{"formula": "baddeleyite (zirconia)", "case": "F_i–Ga_Zr pair, charge -1, spin 1/2, about C1 symmetry, nucleus: O with 1 O at 2.07 Å and 3 Zr at 2.22 to 2.27 Å, part of the defect and with the most spin", "xc": "DD-PBE0 on HSE06 geometries", "remark": "this charge is never the stable one", "isotropic hyperfine parameter a for ¹⁷O [MHz]": -51.0, "anisotropic ¹⁷O hyperfine coupling constant b (A∥ = a + 2b) [MHz]": -98.1, "¹⁷O nuclear quadrupole coupling e²Qq/h [MHz]": -9.11, "net spin within the atom's Voronoi cell [electrons]": 0.615}
{"formula": "corundum (alumina)", "case": "Mg_Al–Hf_Al pair, charge -1, spin 1/2, about C3 symmetry, nucleus: O with 3 Al at 1.83 to 1.96 Å and 1 Hf at 2.05 Å, 2.05 Å from the atom with the most spin, mean of 3 alike", "xc": "DD-PBE0 on HSE06 geometries", "isotropic hyperfine parameter a for ¹⁷O [MHz]": 1.48, "anisotropic ¹⁷O hyperfine coupling constant b (A∥ = a + 2b) [MHz]": -3.31, "¹⁷O nuclear quadrupole coupling e²Qq/h [MHz]": 2.64, "net spin within the atom's Voronoi cell [electrons]": 0.046}
{"formula": "monoclinic hafnium oxide", "case": "Y_Hf–Ta_Hf pair, charge -1, spin 1/2, about C1 symmetry, nucleus: O with 1 Ta at 2.03 Å and 2 Hf at 2.07 to 2.12 Å, 2.03 Å from the atom with the most spin", "xc": "DFT-HSE06", "isotropic hyperfine parameter a for ¹⁷O [MHz]": 4.06, "anisotropic ¹⁷O hyperfine coupling constant b (A∥ = a + 2b) [MHz]": -3.33, "¹⁷O nuclear quadrupole coupling e²Qq/h [MHz]": -1.69, "EFG asymmetry parameter η": 0.87, "net spin within the atom's Voronoi cell [electrons]": 0.035, "N_s↑ − N_s↓ in the atom's PAW sphere [electrons]": -0.001}